At the r²SCAN on HSE06 geometries level, interstitial Fe in β-Si3N4 (P63/m) (charge 0, spin 1, about S6 symmetry, nucleus: Si with 4 N at 1.73 to 1.74 Å, 4.53 Å from the atom with the most spin, mean of 6 alike) shows a site spin magnetisation (Voronoi-cell integration) of -0.002 electrons.